## InB4Sb5 (Imm2), (100) surface, 7.5 Å film
HSE06 results
remark: doubtful: this k-mesh is coarse for a metal
EA: 4.21 eV